Computed values

Crystal & Space group & Case & Method & Remark & Result & expt. \\
\hline
Y₂PF₃ & Cmmm, No. 65 & at 6 GPa & DFT-r2SCAN & - & hole effective mass (harmonic mean over directions) 2.005 m_0 & - \\
ZrSiC₂ & R3m, No. 160 & - & BLYP & - & hole effective mass (harmonic mean over directions) 0.816 m_0 & - \\
Cs2SnClI5 & I4mm & - & r2SCAN+D3(BJ) & doubtful & hole effective mass (harmonic mean over directions) 0.980 m_0 & - \\
B1 zinc oxide & - & +1.6% biaxial strain in the (001) plane, other dimensions held & DFT-PBEsol & - & hole effective mass (harmonic mean over directions) 0.762 m_0; strain energy 5.600 meV atom⁻¹; mean in-plane normal stress in the tension-positive convention 5.857 GPa & unstrained ZnO (wurtzite, P63mc): hole mass = 0.59 m_e (single value) \\
ordered YSc₀.₅Ga₀.₅N₂ & R3̄m, No. 166 & - & WC & - & hole effective mass (harmonic mean over directions) 0.549 m_0 & - \\
Ruddlesden–Popper TiLaKO₄ & - & -1.6% biaxial strain in the (001) plane & DFT (LDA) & - & hole effective mass (harmonic mean over directions) 3.606 m_0 & - \\
Sr2HfSnO6 & P4/mmm & - & RPBE & doubtful & hole effective mass (harmonic mean over directions) 1.176 m_0 & - \\
ZnMg₂O₃ & P3̄m1, No. 164 & +2% biaxial strain in the (0001) plane, other dimensions held & DFT-PBEsol & doubtful & hole effective mass (harmonic mean over directions) 2.018 m_0 & - \\
ordered Hf₀.₄Zr₀.₆O₂ & I4/mmm, No. 139 & - & DFT-r2SCAN & doubtful & hole effective mass (harmonic mean over directions) 0.730 m_0 & - \\
ordered Mg₀.₁₂₅Hg₀.₃₇₅Zn₀.₅S & Pm, No. 6 & - & DFT-PBEsol & - & hole effective mass (harmonic mean over directions) 0.334 m_0 & - \\
titanium orthosilicate & Pmma, No. 51 & +0.75% biaxial strain in the (001) plane & vdW-DF-cx & doubtful & hole effective mass (harmonic mean over directions) 1.323 m_0 & - \\
SiP & - & sheet & DFT-PBEsol & - & hole effective mass (harmonic mean over directions) 0.371 m_0 & - \\
MgCaCl₄ & C2/m, No. 12 & - & PBE+D3(BJ) & - & hole effective mass (harmonic mean over directions) 1.279 m_0; polycrystalline shear modulus in the Voigt-Reuss-Hill approximation 10.73 GPa; Young's modulus (Voigt–Reuss–Hill average) 27.13 GPa & - \\
ZrLi₂TeO₆ & R3, No. 146 & +0.8% biaxial strain in the (0001) plane & LDA+SOC & - & hole effective mass (harmonic mean over directions) 2.155 m_0; strain energy 0.904 meV atom⁻¹; mean in-plane normal stress in the tension-positive convention 1.765 GPa & - \\
silica & Cc, No. 9 & - & vdW-DF-cx & doubtful & hole effective mass (harmonic mean over directions) 2.886 m_0 & - \\
SnHfPb₃O₇ & I4mm, No. 107 & - & rSCAN & - & hole effective mass (harmonic mean over directions) 1.146 m_0 & - \\
ordered Sc₀.₇₅Al₀.₂₅N & P6̄m2, No. 187 & - & DFT (LDA) & - & hole effective mass (harmonic mean over directions) 0.373 m_0 & - \\
ordered Sn₀.₇₅Ge₀.₂₅S₂ & - & two-dimensional crystal, +2% uniaxial strain along a shortest lattice vector & DFT-PBEsol & - & hole effective mass (harmonic mean over directions) 0.546 m_0; strain energy 2.955 meV atom⁻¹; in-plane uniaxial stress (+ tensile, − compressive) 1.346 N/m & - \\
In₂Sc₂YN₅ & R3̄m, No. 166 & -1% biaxial strain in the (11-20) plane & DFT-PBEsol & - & hole effective mass (harmonic mean over directions) 0.414 m_0; strain energy 3.262 meV atom⁻¹; mean in-plane normal stress in the tension-positive convention -4.038 GPa & - \\
GaInMg₃O₆ & R3m, No. 160 & - & DFT-r2SCAN & doubtful & hole effective mass (harmonic mean over directions) 2.268 m_0 & - \\
aluminum niobate & P2₁/c, No. 14 & at 6 GPa & PW91 & - & hole effective mass (harmonic mean over directions) 1.588 m_0 & - \\
ordered Rb₀.₅Li₀.₅TaO₃ & R3m, No. 160 & - & DFT-PBEsol & - & hole effective mass (harmonic mean over directions) 1.533 m_0 & - \\
SnSi₂O₆ & C2, No. 5 & -1.2% biaxial strain in the (100) plane & revPBE+D3(BJ) & - & hole effective mass (harmonic mean over directions) 2.636 m_0; strain energy 0.815 meV atom⁻¹; mean in-plane normal stress in the tension-positive convention -0.860 GPa & - \\
ordered Mg₀.₂₅Cd₀.₂₅Zn₀.₅S & P3m1, No. 156 & -2% uniaxial strain along [0001] & DFT-PBE & - & hole effective mass (harmonic mean over directions) 0.527 m_0; strain energy 2.635 meV atom⁻¹; stress along the uniaxial loading direction (positive for tension) -1.792 GPa & - \\
cubic SrTiO3 & Pm-3m & +2% biaxial strain in the (001) plane, other dimensions held & DFT-r2SCAN & doubtful & hole effective mass (harmonic mean over directions) 1.229 m_0 & - \\
BeMg3Hg3Te7 & R3m & - & DFT (LDA) & doubtful: the gap is so narrow that the bands may be inverted & hole effective mass (harmonic mean over directions) 0.109 m_0 & - \\
KSrLaTeO6 & F-43m & - & DFT-PBE & doubtful & hole effective mass (harmonic mean over directions) 1.702 m_0 & - \\
ordered Sc₀.₅In₀.₁₂₅Al₀.₂₅Ga₀.₁₂₅N & P2/m, No. 10 & +2% uniaxial strain along [010], other dimensions held & r2SCAN+rVV10 & - & hole effective mass (harmonic mean over directions) 0.335 m_0 & - \\
Mo2Se3Te & P-6m2 & P3m1 order with 15% unlike pairs & DFT (LDA) & doubtful: the gap is so narrow that the bands may be inverted & hole effective mass (harmonic mean over directions) 1.083 m_0 & - \\
GeHf₃O₈ & Cmmm, No. 65 & - & rev-vdW-DF2 & - & hole effective mass (harmonic mean over directions) 1.910 m_0 & - \\
Bi₅Sb₃Se₁₂ & Pm, No. 6 & - & r2SCAN+D3(BJ) & - & hole effective mass (harmonic mean over directions) 1.353 m_0 & - \\
InGaAl2Sb4 & P-4m2 & - & PBE+D3(BJ) & - & hole effective mass (harmonic mean over directions) 0.060 m_0 & - \\